DFT-r2SCAN gives S substituting for Ge at the Al(001)/Ge(001) interface (1.55·10¹⁴ at./cm²) (remark: another sort of site lies lower; the reference site may not be converged; an idealized interface; this method failed its lab check) an impurity energy at the interface relative to the Ge interior of -1.60 eV. r2SCAN with HSE06 band edges predicts that Ir₂Si on an AlAs(110) substrate (remark: this method failed its lab check) has an n-type Schottky barrier height of 1.05 eV and a p-type Schottky barrier height of 0.94 eV. r2SCAN+rVV10 predicts that the PrCd(100)/PbI₂(0001) [4H polytype] interface (remark: this method failed a lab check: work of separation) has a work of separation (WoS) of 1.28 J m⁻². r2SCAN+rVV10 predicts that Ag(001) on Mo-ended MoB2(0001) (rhombohedral MoB2 structure) has an interfacial cleavage energy of 2.74 J m⁻², an adhesion energy Wad (capped at twice the metal's surface energy) of 2.59 J m⁻², a θc of 0 degrees and an interfacial spacing d of 2.33 Å. r2SCAN+rVV10 predicts that Fm-3m Pd(110) on Pnma Rb2ZnCl4(010) has a shortest interatomic distance across the interface of 2.35 Å and an interface dipole (ID) of 0.80 eV. r2SCAN+rVV10 gives the Mo₃Si(110)/SrGa₄(101) interface a work of separation (WoS) of 3.88 J m⁻², a shortest interatomic distance across the interface of 2.55 Å and a contact potential Vc of -0.50 eV. DFT-r2SCAN predicts that Ta2Co on AlGaAs2(001) has an interface energy E_int of 0.95 J m⁻². r2SCAN+rVV10 gives the MoSi-terminated Mo₃Si(001)–NiAl(110) interface an interfacial cleavage energy of 3.51 J m⁻², an adhesion energy Wad (capped at twice the metal's surface energy) of 3.51 J m⁻², a θc of 41 degrees and an interfacial spacing d of 2.00 Å. r2SCAN+rVV10 gives the MoSi₂(110)/hexagonal ZnS(0001)A [4H polytype] interface a shortest interatomic distance across the interface of 2.18 Å and an interface dipole (ID) of -1.61 eV. r2SCAN+rVV10 with HSE06 band edges predicts that SrZnO₂(101)/InGaSb₂(100) [zincblende (110)] has a valence band discontinuity ΔEv (positive if higher in SrZnO₂) of -1.62 eV and a conduction band discontinuity ΔEc (positive if higher in SrZnO₂) of 2.13 eV. DFT-r2SCAN predicts that In on GaAs(001) has an interface energy E_int of 0.28 J m⁻². DFT-HSE06 gives N in place of Ge or Si at the interface of Ge on Si(110) (1.59×10¹⁴ per cm²) (remark: another sort of site lies lower) an impurity energy at the interface relative to the Si interior of -0.17 eV, an impurity energy at the interface relative to the Ge interior of -0.59 eV and a partitioning energy (bulk Ge minus bulk Si) of 0.42 eV. r2SCAN with HSE06 band edges predicts that TiCo₂ on a 4H-SiC(0001) substrate (remark: this method failed its lab check) has an n-type Schottky barrier height of 1.16 eV and a p-type Schottky barrier height of 1.98 eV. DFT-r2SCAN predicts that K on CdSe(000-1) has an interface energy E_int of -1.98 J m⁻². DFT-r2SCAN gives crystalline Mo₃TiN₄ on an a-Al₂O₃ substrate (remark: a learned potential made the glass; this method failed its lab check) an effective workfunction Φ_eff of 3.671 eV. DFT-r2SCAN gives Sc₃Si₅(112̄0)/Si(001) contact with Al dopant atoms on interfacial Si sites (0.56·10¹⁴ at./cm²) (remark: a nearly equal site gives another shift; the reference site may not be converged; an idealized interface; this method failed its lab check) an impurity energy at the interface relative to the Si interior of -0.98 eV and an energy of segregation to the interface from within Sc₃Si₅ of 0.10 eV. r2SCAN+rVV10 predicts that the Al-terminated Nb₂AlC(0001)–Sb(0001) interface (remark: this method failed its lab check) has an interfacial cleavage energy of 1.15 J m⁻², an adhesion energy Wad (capped at twice the metal's surface energy) of 0.60 J m⁻² and a θc of 0 degrees. r2SCAN+rVV10 with HSE06 band edges gives TaRuSb(110)/BP(110) a valence band discontinuity ΔEv (positive if higher in TaRuSb) of -0.07 eV and a conduction band discontinuity ΔEc (positive if higher in TaRuSb) of -0.78 eV. DFT-HSE06 predicts that Ga in place of Si at the interface of NiSi2(111) on Si(111), type A (1.95×10¹⁴ per cm²) (remark: an idealized interface; the same calculation in r2SCAN failed its lab check) has an n-type Schottky barrier height of 0.81 eV and a ΦBp of 0.34 eV. r2SCAN+rVV10 predicts that the Si(100)/Ba₃GeO(010) interface has a shortest interatomic distance across the interface of 1.67 Å. r2SCAN with HSE06 band edges gives HfPt₃ on an InGaAs₂(001) substrate (remark: this method failed its lab check) an n-type Schottky barrier height of -0.06 eV and a p-type Schottky barrier height of 0.57 eV. r2SCAN+rVV10 with HSE06 band edges gives 4H SiC(101̄0)/RbHoO₂(0001) (remark: 4f levels left out) a valence band discontinuity ΔEv (positive if higher in SiC) of -0.92 eV and a conduction band discontinuity ΔEc (positive if higher in SiC) of -2.84 eV. DFT-HSE06 predicts that substitutional Ga on the Ge/Si site at the CoSi₂(001)/Si₀.₅Ge₀.₅(001) interface (1.62·10¹⁴ at./cm²) (remark: another sort of site lies lower; an idealized interface; the same calculation in r2SCAN failed its lab check) has an n-type Schottky barrier height of 0.75 eV and a ΦBp of 0.18 eV. a dielectric-dependent hybrid + spin-orbit coupling predicts that KNbO₃/SrZrO₃ grown on KTaO₃(001) (remark: this method failed a lab check: barrier for electrons) has a conduction band discontinuity ΔEc (positive if higher in SrZrO₃) of 2.581 eV. r2SCAN+rVV10 gives the HfTe₂(0001)/Bi₂OS₂(001) interface a shortest interatomic distance across the interface of 3.70 Å and an interface dipole (ID) of -0.04 eV. DFT-r2SCAN predicts that Ge-doped Ti at 850 K has a ΔG_seg (bulk → GB) of -0.304 eV, a grain boundary segregation energy for the lowest-energy site of -0.241 eV and a change in crystal volume due to one solute atom of -4.934 Å³. r2SCAN+rVV10 gives F-43m ZnTe(100) on I-42d CuAlTe2(001), fit 3 an interfacial separation energy per unit area of 1.72 J m⁻², a shortest interatomic distance across the interface of 2.56 Å and an interfacial dipole step Δ_dip of 0.04 eV. r2SCAN+rVV10 gives the ScPO₄(100)–Rh(001) interface (remark: this method failed a lab check: a work of adhesion's change between two substrates) an interfacial cleavage energy of 0.92 J m⁻², an adhesion energy Wad (capped at twice the metal's surface energy) of 0.92 J m⁻² and a θc of 135 degrees. r2SCAN+rVV10 with HSE06 band edges gives InAs(110)/CuAlTe₂(110), coincidence cell 3 (remark: this method missed its lab check) a valence band discontinuity ΔEv (positive if higher in InAs) of 0.15 eV and a conduction band discontinuity ΔEc (positive if higher in InAs) of -1.67 eV. DFT-r2SCAN gives crystalline W3AlC4 on amorphous Al2O3 with 2 O/nm² between them (remark: a learned potential made the glass) an electrode work function (WF) after interface cleavage of 4.891 eV and an unrelaxed work of adhesion of 1.969 J m⁻². r2SCAN+rVV10 gives the MgF₂(100)/Ti(101̄0) interface (remark: this method missed its lab check) an out-of-plane static permittivity of the film's bulk crystal of 5.29 and a high-frequency relative permittivity ε∞ of the film's bulk crystal along the interface normal of 1.96. r2SCAN+rVV10 predicts that the LiYF₄(112)–Au(111) interface (remark: this method failed a lab check: a work of adhesion's change between two substrates) has an interfacial cleavage energy of 0.39 J m⁻², an adhesion energy Wad (capped at twice the metal's surface energy) of 0.39 J m⁻² and a θc of 133 degrees.